DFT results

Q: What does r²SCAN+rVV10 give for Im-3m Fe(110) on Pca21 HfO2(110) (remark: this method failed a lab check: work of separation)?
A: The interfacial work of separation is 2.10 J/m².

Task: estimate the r²SCAN+rVV10 result for Ta(110)/scheelite-type LiYF$_4$(112) (remark: this method failed a lab check: a work of adhesion's change between two substrates).
Answer: interfacial work of separation 0.82 J/m², work of adhesion (limited to the metal's work of cohesion) 0.82 J/m² and Young contact angle θ$_Y$ 135 degrees

Task: estimate the r²SCAN+rVV10 result for LaMg$_3$(100) grown on PtP$_2$(100) (remark: this method failed a lab check: work of separation).
Answer: interfacial work of separation 2.57 J/m²

Task: estimate the r²SCAN+rVV10 result for YGe(001) grown on Nb$_3$Si(100).
Answer: interfacial work of separation 2.73 J/m², shortest interatomic distance across the interface 2.54 Å and Φ(YGe) − Φ(Nb$_3$Si) -0.60 eV

Q: What does r²SCAN+rVV10 give for Ba$_5$Sb$_4$(001) grown on BaAgP(10$\bar{1}$0)?
A: The interfacial work of separation is 0.83 J/m², the shortest interatomic distance across the interface is 2.75 Å and the potential step due to the interface dipole is -1.66 eV.

Task: estimate the r²SCAN+rVV10 result for InN(10$\bar{1}$0) grown on BAs(111)B.
Answer: interfacial work of separation 2.98 J/m², shortest interatomic distance across the interface 1.47 Å and potential step due to the interface dipole -0.69 eV

Q: What does r²SCAN+rVV10 give for W$_5$Si$_3$(101) grown on Ta$_2$C(01$\bar{1}$1)?
A: The interfacial work of separation is 4.56 J/m², the shortest interatomic distance across the interface is 2.15 Å and the Φ(W$_5$Si$_3$) − Φ(Ta$_2$C) is 0.20 eV.

Q: What does r²SCAN+rVV10 give for Pt(111)/bismite-type Bi$_2$O$_3$(010) (remark: this method failed a lab check: a work of adhesion's change between two substrates)?
A: The interfacial work of separation is 1.01 J/m², the work of adhesion (limited to the metal's work of cohesion) is 1.01 J/m² and the Young contact angle θ$_Y$ is 121 degrees.

Task: estimate the r²SCAN+rVV10 result for Im-3m Nb(110) on Pnma YF3(111) (remark: this method failed a lab check: work of separation).
Answer: interfacial work of separation 0.95 J/m²

Task: estimate the r²SCAN+rVV10 result for CaHBr(001) grown on ScN(100).
Answer: interfacial work of separation 0.29 J/m², shortest interatomic distance across the interface 3.15 Å and potential step due to the interface dipole 0.03 eV

Task: estimate the r²SCAN+rVV10 result for I4/mcm Hf2Si(101) on Pm-3m TmMg(100).
Answer: interfacial work of separation 2.73 J/m², shortest interatomic distance across the interface 2.77 Å and Φ(Hf$_2$Si) − Φ(TmMg) 0.34 eV

Q: What does r²SCAN+rVV10 give for I41/amd BaCu2O2(001) on C2/m Gd3BiO3(100)?
A: The interfacial work of separation is 1.41 J/m², the shortest interatomic distance across the interface is 1.96 Å and the potential step due to the interface dipole is -1.33 eV.